We ran transition-state theory on r²SCAN+rVV10 (no better than guessing on published processes) on the initial uptake of (benzene)(1,3-cyclohexadiene)ruthenium after the inhibitor acetic acid (100 Pa; a full layer wherever it stays) on bare TiN(100) vs. a-SiO₂, σ(OH) = 4.1 nm⁻² (precursor partial pressure 10 Pa) (remark: this method missed its lab check on sticking probabilities; first steps on ideal surfaces, not a film's selectivity; one patch of a glass that a learned potential made; the limits are for a further step that takes 1 s or no time; the slab has a lower form; this approach missed its lab check on selectivity; uptake on SiO2 may be too low; uptake on TiN(100) is rough) and found that its lower limit of log10 of the uptake rate on TiN(100) over that on SiO2 (250 °C) is -18.7 and its upper limit of log10 of the uptake rate on TiN(100) over that on SiO2 (250 °C) is -16.8.